At the r2SCAN+SOC level, the (001) facet of monoclinic Ca₈PtIn₂ (C2/m) (slab thickness = 13.5 Å) (remark: doubtful: it includes the strain energy of another functional's geometry) shows a surface energy γ of 0.75 J/m².

At the optB88-vdW level, the (010) surface of CdZnSeTe (Cc) (12.9 Å film) (remark: doubtful: it includes the strain energy of another functional's geometry) shows a surface energy γ of 0.43 J/m².

At the MEAM (force field) level, the (100) facet of orthorhombic NiCu (Pnma) (slab thickness = 7.0 Å) shows a surface energy γ of 1.58 J/m².

At the PBEsol level, the (101̄0) facet of trigonal PdNiSn₂ (P3̄m1) (slab thickness = 10.4 Å) shows a surface energy γ of 1.17 J/m².

At the r²SCAN level, the (112̄0) facet of hexagonal TaNbInC (P6̄m2) (slab thickness = 7.9 Å) shows a surface energy γ of 2.36 J/m².

At the r²SCAN level, the (010) surface of PtSeTe (P21/m) (7.8 Å film) (remark: doubtful: it includes the strain energy of another functional's geometry) shows a surface energy γ of 0.89 J/m².

At the MS1 level, the (010) facet of monoclinic IrTe₅ (C2/m) (slab thickness = 10.2 Å) (remark: doubtful: it includes the strain energy of another functional's geometry) shows a surface energy γ of 0.58 J/m².

According to HSE06, the (110) facet of orthorhombic Sc₃ZnN (Cmcm) (slab thickness = 12.5 Å) (remark: doubtful: it includes the strain energy of another functional's geometry) has a surface energy γ of 1.44 J/m².